DFT results

According to r²SCAN, ScPt3 (P63/mmc, hexagonal) has a reflection dip wavelength λ_dip of 700 nm and a dip reflectivity R_dip of 46 %.

According to r²SCAN, Y2Ni3CuSn4 (P-4m2) has a reflection dip wavelength λ_dip of 600 nm and a dip reflectivity R_dip of 41 %.

According to r²SCAN, AgZn2Ga (R3m, rhombohedral) has a reflection dip wavelength λ_dip of 660 nm and a dip reflectivity R_dip of 77 %.

According to r²SCAN, BaMgTl (P4/nmm, tetragonal) has a reflection dip wavelength λ_dip of 500 nm and a dip reflectivity R_dip of 39 %.

According to r2SCAN+rVV10, Nb2SiTe4 (P2/m) has a reflection dip wavelength λ_dip of 400 nm and a dip reflectivity R_dip of 39 %.

According to r²SCAN, Zr3Ga (I4/mmm, tetragonal) has a reflection dip wavelength λ_dip of 420 nm and a dip reflectivity R_dip of 52 %.

According to r²SCAN, La2Pt4In5 (Fmmm, orthorhombic) has a reflection dip wavelength λ_dip of 420 nm and a dip reflectivity R_dip of 44 %.

According to r²SCAN, ScRuSn4 (I4/mcm) has a reflection dip wavelength λ_dip of 410 nm and a dip reflectivity R_dip of 50 %.

According to r²SCAN, Sc6Ir5Ag (Immm, orthorhombic) has a reflection dip wavelength λ_dip of 400 nm and a dip reflectivity R_dip of 30 %.

At the r²SCAN level, Ni3N (P6322) shows a reflection dip wavelength λ_dip of 440 nm and a dip reflectivity R_dip of 46 %.

According to r²SCAN, Sc5SeS4 (Immm, orthorhombic) has a reflection dip wavelength λ_dip of 410 nm and a dip reflectivity R_dip of 2 %.

At the r²SCAN level, SrScGa4 (P6/mmm, hexagonal) shows a reflection dip wavelength λ_dip of 420 nm and a dip reflectivity R_dip of 41 %.

At the r²SCAN level, YCoGa5 (P4/mmm, tetragonal) shows a reflection dip wavelength λ_dip of 630 nm and a dip reflectivity R_dip of 51 %.

According to r²SCAN, HfPdAuZn (F-43m, cubic) has a reflection dip wavelength λ_dip of 520 nm and a dip reflectivity R_dip of 29 %.

At the r²SCAN level, Y3Pd2Ag3 (P-62m, hexagonal) shows a reflection dip wavelength λ_dip of 410 nm and a dip reflectivity R_dip of 38 %.

According to r²SCAN, YPt6Ge (P4/mmm, tetragonal) has a reflection dip wavelength λ_dip of 510 nm and a dip reflectivity R_dip of 54 %.

At the r2SCAN+rVV10 level, Au3TiTe4 (P-43m, cubic) shows a reflection dip wavelength λ_dip of 480 nm and a dip reflectivity R_dip of 25 %.

At the r²SCAN level, Ba2AlSi (Amm2, orthorhombic) shows a reflection dip wavelength λ_dip of 610 nm and a dip reflectivity R_dip of 38 %.

At the r²SCAN level, CaCuGe (P-6m2) shows a reflection dip wavelength λ_dip of 560 nm and a dip reflectivity R_dip of 39 %.

At the r²SCAN level, BaCaSn (P-62m, hexagonal) shows a reflection dip wavelength λ_dip of 420 nm and a dip reflectivity R_dip of 38 %.

At the r²SCAN level, Ti5NbN6 (C2/m, monoclinic) shows a reflection dip wavelength λ_dip of 400 nm and a dip reflectivity R_dip of 13 %.

According to r²SCAN, Sr2Pd3Ga4Si (P-4m2, tetragonal) has a reflection dip wavelength λ_dip of 620 nm and a dip reflectivity R_dip of 63 %.

At the r2SCAN+rVV10 level, HfTi2Se6 (P-31m) shows a reflection dip wavelength λ_dip of 490 nm and a dip reflectivity R_dip of 27 %.

According to r²SCAN, Ta4SnGeC2 (P-6m2) has a reflection dip wavelength λ_dip of 420 nm and a dip reflectivity R_dip of 43 %.

According to r²SCAN, Zr5Zn4Si4 (I4/m) has a reflection dip wavelength λ_dip of 570 nm and a dip reflectivity R_dip of 48 %.

At the r²SCAN level, HfNb2Ga4 (I4/mmm) shows a reflection dip wavelength λ_dip of 540 nm and a dip reflectivity R_dip of 45 %.

According to r²SCAN, BaCa2LaIr (P4/mmm) has a reflection dip wavelength λ_dip of 700 nm and a dip reflectivity R_dip of 47 %.

According to r²SCAN, Sc4Rh3Pt (R-3m, rhombohedral) has a reflection dip wavelength λ_dip of 420 nm and a dip reflectivity R_dip of 27 %.

According to r²SCAN, Pd4CuGaP (P4/mmm) has a reflection dip wavelength λ_dip of 560 nm and a dip reflectivity R_dip of 55 %.

According to r²SCAN, CaLaNi6Pd2B2 (P6/mmm, hexagonal) has a reflection dip wavelength λ_dip of 660 nm and a dip reflectivity R_dip of 52 %.

According to r²SCAN, Ca2AuSn (Fm-3m, cubic) has a reflection dip wavelength λ_dip of 550 nm and a dip reflectivity R_dip of 52 %.

According to r²SCAN, Nb2AuIn (I4/mmm, tetragonal) has a reflection dip wavelength λ_dip of 620 nm and a dip reflectivity R_dip of 51 %.